r2SCAN run on KYbMn2O6 [Cmmm] finished: ΔH_f = -2.33 eV atom⁻¹
HSE06 run on NiH2F4 [Fdd2] finished: ΔH_f = -1.98 eV atom⁻¹
r2SCAN run on Ca4AgPSe2 [Cmmm] finished: ΔH_f = -1.53 eV atom⁻¹
r2SCAN run on YPtHg [Pnma] finished: ΔH_f = -0.94 eV atom⁻¹
r2SCAN+D4 run on C2H6SBr2 [P21/m] finished: ΔH_f = -0.20 eV atom⁻¹
r2SCAN+rVV10 run on LiCaF3 [R3c] finished: ΔH_f = -3.79 eV atom⁻¹
PBE run on Ag2MoO4 (silver orthomolybdate) [Fd-3m] finished: ΔH_f = -1.17 eV atom⁻¹ [experiment: formation enthalpy = -840.6 kJ/mol (298.15 K)]
PBE run on perovskite YVO3 [Pnma] finished: ΔH_f = -2.92 eV atom⁻¹